DFT results

- Hf2N2O (space group I4/mmm, No. 139): HSE calculated band gap 3.0 eV
- CaTeF6 (space group Fm-3m, No. 225): WC calculated band gap 4.5 eV
- Ti3Pt3GeSi2 (space group Imm2, No. 44): HSE calculated band gap 1.7 eV
- CoAl4 (space group I4/mmm, No. 139), +2.25% shear strain between [110] and [001]: PBEsol+DMFT calculated band gap 0.0 eV
- TaNbN (space group P4/nmm, No. 129): HISS+SOC calculated band gap 0.0 eV
- ordered Ge0.4Si0.6 (space group P63/mmc, No. 194): r²SCAN calculated band gap 0.0 eV
- Ge3C (space group R3m, No. 160), -0.75% uniaxial strain along [11-20]: SCAN calculated band gap 0.0 eV
- Ti2RuSi2 (space group Immm, No. 71), +1.6% biaxial strain in the (001) plane: TM calculated band gap 0.0 eV